Simulation summary

Formula, Space group, System, Functional, Result
Au4Cu3In, I4/mmm, "+2.4% uniaxial strain along [100], other dimensions held", DFT (PBEsol), density of states within about 0.2 eV of the Fermi energy 0.348 states/eV per atom; uniaxial stress σ (positive in tension) 4.186 GPa
ordered Mg0.5Cd0.5S, "P4/mmm, No. 123", -, DFT (LDA), bulk modulus K 88 GPa
YB2C, "Pmma, No. 51", -, PET-OMat-S (machine-learned potential), GH 124.4 GPa; Young's modulus (Voigt–Reuss–Hill average) 296.6 GPa; νH 0.192; longitudinal wave velocity of the polycrystalline aggregate 8.466 km s⁻¹; isotropic aggregate VS 5.227 km s⁻¹; Debye temperature (elastic) 767.8 K
V6Ni3Pt, "Amm2, No. 38", at 4 GPa, DFT (PBEsol), density of states within about 0.2 eV of the Fermi energy 0.958 states/eV per atom